DFT results

Calculations on the (10-10) facet of trigonal Fe2Co9Ru in P-3m1, #164 with r²SCAN (remark: perhaps lowered by a distortion) yield an E_surf of 2.64 J m⁻². Calculations on the (001) surface of V2Ga5 in P4/mbm with r²SCAN yield an E_surf of 1.60 J m⁻². With r²SCAN, we obtain for the (111) facet of orthorhombic MnCoB2 in Amm2, #38 an E_surf of 1.98 J m⁻². With r²SCAN+D4, we obtain for the (0001) surface of Pt3Te in R-3 an E_surf of 0.40 J m⁻². With r²SCAN, we obtain for the (310) facet of cubic YCu3Al4O12 in Im-3, #204 (remark: may be polar) an E_surf of 2.05 J m⁻². With r²SCAN, we obtain for the (210) surface of CsCl-type LiPd in Pm-3m an E_surf of 1.20 J m⁻². Calculations on the (0001) surface of Ga11AlO18 in P3 with r²SCAN yield an E_surf of 1.18 J m⁻². With r²SCAN, we obtain for the (100) surface of IrCuGa2 in Cmme an E_surf of 1.44 J m⁻².